Cs2PdH2 (Pnnm) by HSE06 → a 7.068 Å, b 8.560 Å, cell length c 5.531 Å, D_calc 3.714 g cm⁻³, average nearest-neighbor distance 2.240 Å, shortest interatomic distance 1.685 Å
LaAu2ZnGa2 (P-3m1) by r²SCAN → a 4.396 Å, cell length c 7.173 Å, D_calc 10.20 g cm⁻³, average nearest-neighbor distance 2.717 Å, shortest interatomic distance 2.566 Å
cesium strontium trifluoride (CsSrF3) (R-3c, #167) by r²SCAN → a 6.747 Å, cell length c 16.32 Å
gadolinium(III) oxide (Gd2O3), (0001)-cut slab, thickness t ≈ 12 Å by PBEsol → a 3.705 Å, average nearest-neighbor distance 2.300 Å, distance between the outermost atomic planes 10.01 Å